RuHCl<sub>5</sub> (space group C2/c)
functional: r²SCAN+rVV10
magnetic moment: 0.00 μB per atom

CsPuNbO<sub>6</sub> (space group Imma)
functional: r²SCAN+U
magnetic moment: 0.00 μB per atom

Cs<sub>3</sub>ZnF<sub>5</sub> (space group I4/mcm)
functional: DFT (r2SCAN)
m<sub>e</sub>* (∥ ab): 0.56 mₑ
effective electron mass in the c direction: 0.49 mₑ

FePd5Au6 (space group Immm)
functional: DFT (r2SCAN)
bulk resistivity times mean free path along the axis where the product is largest: 15.1 ×10⁻¹⁶ Ω m²
spin polarisation of the current: 58 %

CsCdUBr6 (space group P312)
functional: r²SCAN+U
electron density-of-states effective mass: 0.49 mₑ
300 K effective density of conduction-band states N<sub>C</sub>: 8.7e+18 cm⁻³
gap to the next-higher conduction band in the same spin channel: 0.96 eV
opposite-spin CB edge relative to the overall CB minimum: 0.08 eV
effective hole mass for density of states calculations: 29 mₑ
VB effective density of states at 300 K: 3.8e+21 cm⁻³

Ca<sub>2</sub>CuO<sub>2</sub>Br (space group R-3m)
functional: r²SCAN with spin–orbit coupling
valence-band Δ<sub>SO</sub>: 0.18 eV
spin splitting of the valence band: 0.00 meV
coefficient α of the SOC-induced valence-band spin splitting: 0.00 eV Å
conduction-band spin splitting: 0.00 meV
spin-splitting parameter α of the conduction band: 0.00 eV Å

Ca<sub>3</sub>LaY<sub>2</sub>Te<sub>6</sub> (space group C2/m)
functional: r²SCAN+rVV10
enthalpy of formation: -1.76 eV atom⁻¹

SrCaZnGa (space group Amm2)
functional: DFT (r2SCAN)
C<sub>44</sub>: 15.2 GPa
C<sub>55</sub>: 25.2 GPa
C<sub>66</sub>: 28.0 GPa

RhPCl<sub>2</sub> (space group P3m1)
functional: r²SCAN+rVV10
calculated direct band gap: 2.41 eV

Y<sub>5</sub>Rh<sub>4</sub>Cu (space group P4/mmm)
functional: DFT (r2SCAN)
mean atomic volume: 20.1 Å³/atom

CdGa2TeSe3 (space group P1)
functional: r²SCAN+rVV10
calculated direct band gap: 1.75 eV
calculated band-gap energy (incl. SOC): 1.62 eV

CaYInBr<sub>6</sub> (space group P-31c)
functional: r²SCAN+rVV10 shifted to the HSE06 gap
direct absorption onset at α = 1 μm⁻¹: 4.00 eV
calculated optical absorption onset relative to E<sub>g</sub>: 0.25 eV
direct absorption onset at α = 10 μm⁻¹: 4.18 eV
direct absorption coefficient at 589 nm: 0.00 per μm
ideal solar cell efficiency η (thickness L = 0.5 μm, direct absorption): 0.0 %

GdPuBr6 (space group C2)
functional: r²SCAN+rVV10
ΔE to next VB (same spin): 0.15 eV
energy spacing ΔE between the α- and β-spin valence-band tops: 1.58 eV

Zr<sub>2</sub>Zn<sub>3</sub>Al (space group Fmmm)
functional: DFT (r2SCAN)
distance between nearest zinc atoms: 2.46 angstrom
minimum zinc–aluminum bond distance d<sub>min</sub>: 2.49 angstrom
minimum zirconium–zinc bond distance d<sub>min</sub>: 2.94 angstrom
minimum zirconium–aluminum bond distance d<sub>min</sub>: 2.96 angstrom

Y<sub>2</sub>CuAl<sub>3</sub> (space group P3m1)
functional: DFT (r2SCAN)
mean Y Bader volume: 16.5 Å³
mean Cu Bader volume: 23.4 Å³
mean Al Bader volume: 22.4 Å³

TiRh<sub>5</sub>Ga<sub>2</sub> (space group I4/mmm)
functional: DFT (r2SCAN)
average net Bader charge per Ti atom: 1.57 e
average net Bader charge per Rh atom: -0.56 e
average net Bader charge per Ga atom: 0.62 e